transition-state theory on ωB97M-V//r²SCAN+rVV10 predicts that the reaction SiMe3(NMe2) → SiMe3* + NMe2* (SiMe3(NMe2) = (dimethylamino)trimethylsilane) on amorphous Al2O3 surface with an OH density of 7.2 nm⁻² (1.11 nm² periodic slab, gas held at 10 Pa) (remark: r2SCAN+rVV10 missed its lab check on sticking probabilities; one patch of a glass that a learned potential made; the product can fall back, so it assumes a further step that takes 1 s; the slab has a lower form; with estimated vibrations) has a log10 of the net rate per site in s⁻¹, ignoring competing reactions (150 °C) of -16.0, a log10 of the net rate per site in s⁻¹, ignoring competing reactions (250 °C) of -16.0, a log10 of the net rate per site in s⁻¹, ignoring competing reactions (350 °C) of -16.0 and a log10 of the net rate per site in s⁻¹, ignoring competing reactions (450 °C) of -16.0.
transition-state theory on optB88-vdW//r²SCAN+rVV10 gives the reaction [CH3O3S]* + Ru(EtCp)2 → EtCp* + [CH3O3S]Ru(EtCp)* (Ru(EtCp)2 = bis(ethylcyclopentadienyl)ruthenium) at a full inhibitor layer of methanesulfonic acid (bound by MeSO3H → CH3SO3* + ½ H2; 5.7 per nm²), less one molecule per cell, on Ru(0001) (clean surface) (1.57 nm² periodic slab, gas held at 10 Pa) (remark: not checked against measurements; from a constrained structure, not a true saddle; the final products' energy is unknown; with estimated vibrations) a log10 of the net rate per site in s⁻¹, ignoring competing reactions (150 °C) of -70.2, a log10 of the net rate per site in s⁻¹, ignoring competing reactions (250 °C) of -57.1 and a log10 of the net rate per site in s⁻¹, ignoring competing reactions (350 °C) of -48.2.
transition-state theory on HSE06-D3(BJ)//r²SCAN+rVV10 predicts that the reaction O-H* + Ru(tmm)(CO)3 → O-Ru(CO)3(tmm·H)* (Ru(tmm)(CO)3 = tricarbonyl(trimethylenemethane)ruthenium) at a full inhibitor layer of acetylacetone (enol) (bound by Hacac + OH* → C5H7O2* + H2O; 3.3 per nm²) on amorphous HfO2 with 6.7 OH per nm² (1.19 nm² cell, gas at 10 Pa) (remark: not checked against measurements; a higher saddle may lie on the way; a surface atom is drawn up, over an unknown barrier; an unconfirmed saddle; one patch of a glass that a learned potential made; the product can fall back, so it assumes a further step that takes 1 s; with estimated vibrations) has a log10 of the net rate per site in s⁻¹, ignoring competing reactions (150 °C) of -39.6, a log10 of the net rate per site in s⁻¹, ignoring competing reactions (250 °C) of -34.8 and a log10 of the net rate per site in s⁻¹, ignoring competing reactions (350 °C) of -31.5.
transition-state theory on r²SCAN+rVV10 gives the reaction O-H* + MoCl5 → O-MoCl4* + HCl at a full inhibitor layer of pinacolborane (bound by HBpin + H* → BC6H12O2* + H2; 2.8 per nm²) on amorphous SiO2 surface with an OH density of 4.1 nm⁻² (1.45 nm² periodic slab, gas held at 10 Pa) (remark: not checked against measurements; one patch of a glass that a learned potential made; the reference layer relaxed to a lower form; the slab has a lower form; with estimated vibrations) a log10 of the net rate per site in s⁻¹, ignoring competing reactions (250 °C) of -16.2, a log10 of the net rate per site in s⁻¹, ignoring competing reactions (400 °C) of -12.8 and a log10 of the net rate per site in s⁻¹, ignoring competing reactions (550 °C) of -10.5.
transition-state theory on rev-vdW-DF2//r²SCAN+rVV10 gives the reaction N-H* + HfCl4 → N-HfCl3* + HCl on β-Si3N4(0001) with 6.0 Si-H and 6.0 NH per nm² (1.50 nm² cell, gas at 10 Pa) (remark: this method missed its lab check on sticking probabilities; a lower path may exist; with estimated vibrations) a log10 of the net rate per site in s⁻¹, ignoring competing reactions (150 °C) of -20.7, a log10 of the net rate per site in s⁻¹, ignoring competing reactions (250 °C) of -16.9, a log10 of the net rate per site in s⁻¹, ignoring competing reactions (350 °C) of -14.4 and a log10 of the net rate per site in s⁻¹, ignoring competing reactions (450 °C) of -12.5.
transition-state theory on r²SCAN+rVV10 predicts that the reaction C5H9O2* + H2 → tBuCOOH + H* at a full inhibitor layer of pivalic acid (bound by tBuCOOH → C5H9O2* + ½ H2; 3.4 per nm²) on Cu(111) (clean surface) (1.48 nm² periodic slab, gas held at 10 Pa) (remark: this method missed its lab check on layers' densities and losses) has a log10 of the net rate per site in s⁻¹, ignoring competing reactions (150 °C) of -3.1, a log10 of the net rate per site in s⁻¹, ignoring competing reactions (250 °C) of -2.1, a log10 of the net rate per site in s⁻¹, ignoring competing reactions (350 °C) of -1.3 and a log10 of the net rate per site in s⁻¹, ignoring competing reactions (450 °C) of -0.8.
transition-state theory on r²SCAN+rVV10 predicts that the reaction [C4H7O]* + Mo(PhEt)2 → [C4H7O]Mo(PhEt)* + PhEt (Mo(PhEt)2 = bis(ethylbenzene)molybdenum) at a full inhibitor layer of butanal (bound by butanal → C4H7O* + ½ H2; 5.6 per nm²) on TiN (100), bare (1.78 nm² periodic slab, gas held at 10 Pa) (remark: not checked against measurements; a higher saddle may lie on the way; from a constrained structure, not a true saddle; its electronic state is in doubt; the separated products may be too high; with estimated vibrations) has a log10 of the net rate per site in s⁻¹, ignoring competing reactions (150 °C) of -49.5, a log10 of the net rate per site in s⁻¹, ignoring competing reactions (250 °C) of -40.4 and a log10 of the net rate per site in s⁻¹, ignoring competing reactions (350 °C) of -34.2.
transition-state theory on r²SCAN+rVV10 predicts that the reaction O-H* + MoO2Cl2 → O-MoO2Cl* + HCl at a full inhibitor layer of acetic acid (bound by AcOH + OH* → C2H3O2* + H2O; 4.5 per nm²), less one molecule per cell, on hydroxylated monoclinic ZrO2(-111), with 4.5 bridging OH per nm² (1.33 nm² cell, gas at 10 Pa) (remark: not checked against measurements; with estimated vibrations) has a log10 of the net rate per site in s⁻¹, ignoring competing reactions (250 °C) of -0.2, a log10 of the net rate per site in s⁻¹, ignoring competing reactions (400 °C) of 2.8 and a log10 of the net rate per site in s⁻¹, ignoring competing reactions (550 °C) of 3.1.
transition-state theory on rev-vdW-DF2//r²SCAN+rVV10 gives the reaction SiMe3(NHSiMe3) → Si2C5H16N* + CH3* (SiMe3(NHSiMe3) = hexamethyldisilazane) on bare W(110) (1.13 nm² cell, gas at 10 Pa) (remark: this method missed its lab check on sticking probabilities; the product can fall back, so it assumes a further step that takes 1 s; with estimated vibrations) a log10 of the net rate per site in s⁻¹, ignoring competing reactions (150 °C) of 0.0, a log10 of the net rate per site in s⁻¹, ignoring competing reactions (250 °C) of -0.6, a log10 of the net rate per site in s⁻¹, ignoring competing reactions (350 °C) of -1.3 and a log10 of the net rate per site in s⁻¹, ignoring competing reactions (450 °C) of -2.9.
transition-state theory on rev-vdW-DF2//r²SCAN+rVV10 gives the reaction MoCl4* + H2 → MoHCl3* + HCl on Cu2O(100) with 5.6 bridging OH per nm² (a model of copper's native oxide), carrying the product of O-H* + MoCl5 → O-MoCl4* + HCl (1.43 nm² cell, gas at 10 Pa) (remark: not checked against measurements; a lower path may exist) a log10 of the net rate per site in s⁻¹, ignoring competing reactions (150 °C) of -11.3, a log10 of the net rate per site in s⁻¹, ignoring competing reactions (250 °C) of -8.6, a log10 of the net rate per site in s⁻¹, ignoring competing reactions (350 °C) of -6.9 and a log10 of the net rate per site in s⁻¹, ignoring competing reactions (450 °C) of -5.6.
transition-state theory on optB88-vdW//r²SCAN+rVV10 predicts that the reaction aniline → NHPh* + H* (by N-H scission) on bare Mo(110) (1.12 nm² cell, gas at 10 Pa) (remark: r2SCAN+rVV10 missed its lab check on sticking probabilities; assumes that the H is carried off) has a log10 of the net rate per site in s⁻¹, ignoring competing reactions (150 °C) of 4.2, a log10 of the net rate per site in s⁻¹, ignoring competing reactions (250 °C) of 4.4, a log10 of the net rate per site in s⁻¹, ignoring competing reactions (350 °C) of 4.3 and a log10 of the net rate per site in s⁻¹, ignoring competing reactions (450 °C) of 4.3.